HSE gives tetragonal Sc2Ru4GaAl in P4/mmm a DOS within ~0.4 eV of E_F of 0.722 states/eV per atom.
GW (G₀W₀@r2SCAN) gives the (100) surface of KLi2SbSe4 in I-42m (7.0 Å film) a computed direct gap E_g,dir of 4.398 eV.
r2SCAN50 predicts that monoclinic Rb4Au2O in C2/m has a computed maximum gap around the Fermi energy of 3.574 eV and a computed HOMO-LUMO energy gap ΔE_HL of 3.574 eV.
r2SCAN+rVV10 predicts that orthorhombic Nb13Pd3 in Amm2 has a DOS within ~0.4 eV of E_F of 0.851 states/eV per atom.
r²SCAN gives Pb replacing Sb in tetragonal Sr2Pd4P3Sb in P-4m2 (1-in-4 replacement) a DOS within ~0.4 eV of E_F of 0.479 states/eV per atom.
GW (G₀W₀@PBEsol) gives monoclinic Li4ZrTiO6 in C2 a computed band gap E_g of 4.96 eV.
GGA-PBEsol predicts that tetragonal TaNi6Ga in P4/mmm has a computed band gap E_g of 0.00 eV.
r²SCAN gives Nb substituting for Ti in TiAl2Cl8 in C2/c (1 in 4) a net μ_spin per cell of 9 μB and a largest atomic spin magnetic moment of 2.108 μB.
HSE gives Ir replacing Si (site 1 of 3) in HP2-SiS2 in P2_1/c (1-in-12 replacement) a lattice parameter a of 7.490 Å, a cell length b of 7.676 Å, a unit-cell parameter c of 15.17 Å, an average nearest-neighbor distance at the 4-coordinate dopant site of 2.235 Å and a change in cell volume per atom of 1.983 %.
mBEEF predicts that Hg replacing Ga in rhombohedral Cr3GaN in R-3m (1-in-7 replacement) has a DOS within ~0.4 eV of E_F of 0.885 states/eV per atom.
r²SCAN gives a (110)-oriented film of La2Ti2O7 (film thickness ~12 Å, plane indexed on the ordered lattice, S replacing the outermost O atoms) a conduction band minimum below the vacuum level of 3.13 eV.
DFT-LDA gives cubic BaAgSi in P2_13 a DOS within ~0.4 eV of E_F of 0.510 states/eV per atom.
r2SCAN+rVV10 predicts that the (010) surface of ZrPdIn2 in Cmcm (10.4 Å film) has a WF of 3.96 eV.
r²SCAN gives a (010) slab of orthorhombic Ti6TaIn5 in Cmmm (19.7-Å-thick slab) a DOS within ~0.2 eV of E_F of 1.002 states/eV per atom.
PBEsol+U predicts that a (010) slab of orthorhombic Cr2O3 in Immm (7.7-Å-thick slab) (remark: not the ground state) has an ionisation energy of 4.86 eV.
MACE-MPA-0 (machine-learned potential) predicts that orthorhombic TaNb2Mo2Si10 in Fmmm (remark: without LO-TO splitting) has a top zone-centre optical mode of 391 cm⁻¹.